Simulation summary

Within DFT (PBEsol), the (0001) surface plane of LiFe6Ge4 (R-3m, No. 166) (thickness t = 19.1 Å) is found to have an average nearest-neighbour interatomic distance of 2.426 Å, a film thickness t from the outermost nuclear positions of 17.87 Å and a shortest interatomic distance d_min of 2.408 Å.
The (001) surface of monoclinic ZrO2 (P21/c) (5.2 Å film) was studied in DFT (PBEsol), where its average nearest-neighbour interatomic distance equals 1.983 Å, its film thickness t from the outermost nuclear positions equals 4.464 Å and its shortest interatomic distance d_min equals 1.969 Å.
Within r2SCAN+D3(BJ), an ultrathin sheet of Hf3SSe5 (Cm, No. 8) (3 monolayers) is found to have an average nearest-neighbour interatomic distance of 2.621 Å, an out-of-plane distance between the outermost atoms of 15.47 Å and a mean spacing of neighbouring layers of 6.159 Å.
The (11-20) surface plane of GeSi4C (P3m1, No. 156) (thickness t = 5.4 Å) was studied in DFT (PBEsol), where its average nearest-neighbour interatomic distance equals 2.118 Å, its film thickness t from the outermost nuclear positions equals 4.623 Å and its shortest interatomic distance d_min equals 1.604 Å.
Within DFT (PBEsol), the (11-20) surface plane of NiAs-type ZrTe (P63/mmc, No. 194) (thickness t = 3.7 Å) is found to have an average nearest-neighbour interatomic distance of 2.906 Å, a film thickness t from the outermost nuclear positions of 2.846 Å and a shortest interatomic distance d_min of 2.906 Å.
Within DFT (PBE), the (11-20) surface of MgSiN2 (R3m) (4.6 Å film) is found to have an average nearest-neighbour interatomic distance of 1.768 Å, a film thickness t from the outermost nuclear positions of 3.545 Å and a shortest interatomic distance d_min of 1.635 Å.
An ultrathin sheet of Nb2W3S5Se5 (Cm, No. 8) (2 monolayers) was studied in PBE+D3(BJ), where its average nearest-neighbour interatomic distance equals 2.465 Å, its out-of-plane distance between the outermost atoms equals 9.662 Å and its mean spacing of neighbouring layers equals 6.127 Å.
The (11-20) surface plane of N-phase NaNbO3 (thickness t = 11.0 Å) was studied in DFT (PBEsol), where its average nearest-neighbour interatomic distance equals 1.973 Å, its film thickness t from the outermost nuclear positions equals 10.26 Å and its shortest interatomic distance d_min equals 1.784 Å.